Ag3AuS2 [R32] / LDA / hole mass (harmonic mean over directions) 0.877 m_e
Al2Sc2YN5 [Cm] / LDA / hole mass (harmonic mean over directions) 0.434 m_e
PtBaS6 [P-1] / PBEsol (remark: doubtful) / hole mass (harmonic mean over directions) 0.945 m_e
Mg5SSe4 [R3m] / r²SCAN / hole mass (harmonic mean over directions) 0.712 m_e
BeCd3Se2Te2 [C2] / WC / hole mass (harmonic mean over directions) 0.206 m_e
ZnAg2SiTe4 [I-4] / HSE06 / hole mass (harmonic mean over directions) 0.275 m_e
AlAuS2 [C2] / TASK / hole mass (harmonic mean over directions) 0.430 m_e
Li2LuBiTe4 [P2/m] / PBEsol / hole mass (harmonic mean over directions) 0.260 m_e / shear modulus (Hill average) 21.59 GPa / Young's modulus (Hill average) 53.79 GPa / Poisson's ratio (Hill average) 0.245 / longitudinal speed of sound in a polycrystal 3.064 km/s
ZnCd6Se7 [R3m] / AM05 / hole mass (harmonic mean over directions) 0.186 m_e
BaPbF6 (barium hexafluoroplumbate) [R-3] / BLYP (remark: doubtful) / hole mass (harmonic mean over directions) 4.541 m_e
Pb3SnSTe2Se [Pm] / LDA (remark: doubtful: the gap is so narrow that the bands may be inverted) / hole mass (harmonic mean over directions) 0.287 m_e
Rb2CsKAg4S4 [C2/m] / PBEsol / hole mass (harmonic mean over directions) 0.145 m_e / shear modulus (Hill average) 19.16 GPa / Young's modulus (Hill average) 48.97 GPa / Poisson's ratio (Hill average) 0.278 / longitudinal speed of sound in a polycrystal 3.620 km/s
LiInCaS3 [C2/m] / r²SCAN (remark: doubtful: two programs disagree under PBEsol) / hole mass (harmonic mean over directions) 0.921 m_e
Bi3SbSe3Te3 [R3m] / r2SCAN+rVV10 / hole mass (harmonic mean over directions) 0.310 m_e
NaIrSe2 [R3m] / PBEsol / hole mass (harmonic mean over directions) 0.980 m_e / shear modulus (Hill average) 22.24 GPa / Young's modulus (Hill average) 59.64 GPa / elastic constant C11 137.9 GPa / elastic constant C12 49.64 GPa
MgTiO3 [R32] / r²SCAN (remark: doubtful) / hole mass (harmonic mean over directions) 1.677 m_e
Cu2Sc2Sr3O5Se2 [I4/mmm] / LDA / hole mass (harmonic mean over directions) 0.770 m_e
Ag2SiS3 [Cmc21] / LMBJ / hole mass (harmonic mean over directions) 0.991 m_e
Sr2OBrI [C2/m] / AM05 (remark: doubtful) / hole mass (harmonic mean over directions) 3.470 m_e
AsSeCl [P21/m] / rev-vdW-DF2 / hole mass (harmonic mean over directions) 1.528 m_e
LaSeF [P63mc] / rMGGAC / hole mass (harmonic mean over directions) 2.184 m_e
NiGeO3 [R3c] / HLE16 (remark: not the ground state; doubtful) / hole mass (harmonic mean over directions) 6.627 m_e
AgBSe2 [C2/c] / vdW-DF3-opt1 / hole mass (harmonic mean over directions) 0.579 m_e
GaAl4As4Sb [Imm2] / LDA / hole mass (harmonic mean over directions) 0.188 m_e